DFT results

With GGA-PBEsol, we obtain for RhNi₃ (space group Pm-3m, cubic) an average DOS within approximately ±0.2 eV of the Fermi level of 1.706 states/eV per atom, a Fermi velocity averaged over the Fermi surface of 2.382 10⁵ m/s, a spin polarisation near the Fermi level of -44.45 %, a modulus of rigidity (Hill average) of 105.5 GPa, a Young's modulus (Voigt–Reuss–Hill average) of 275.3 GPa and a C11 of 319.7 GPa.
Calculations on a Br-on-O substitution (BrO) (site 1 of 3) in beta-yttrium disilicate (1 of 21 replaced) with TASK yield a calculated widest band gap in the vicinity of the Fermi level of 4.678 eV and a calculated electronic gap between occupied and empty levels of 0.751 eV.
Calculations on La₄HfAs₅ (space group I4, tetragonal) with r²SCAN yield an average DOS within approximately ±0.2 eV of the Fermi level of 0.233 states/eV per atom.
Calculations on ScAuSnS₄ (space group Imma, orthorhombic) with GGA-PBEsol yield a formation energy per atom of -0.9 eV per atom.
With GGA-PBEsol, we obtain for a Ta-on-Sc substitution (TaSc) in BaSc₂S₃ (space group P-3m1, trigonal) (1 of 8 replaced) a ΔE_sub of 3.1 eV.
With PET-OMat-S (machine-learned potential), we obtain for Ca₄S₃ (space group R-3m, rhombohedral) a V/N of 26 Å3/atom.
Calculations on the (001) facet of CsAgTeS₃ (space group P2₁/c, monoclinic) (d_slab = 12.2 Å) with HSE yield a calculated band gap of 0.5 eV. In the lab, bulk CsAgTeS3 (β-KAgTeS3 type) shows a band gap of 2.4 eV.
Calculations on the (10-10) surface of Ta4W5 (space group P-3m1) (15.7 Å film) with SOGGA (remark: doubtful: it includes the strain energy of another functional's geometry) yield a specific surface energy of 3.8 J m⁻².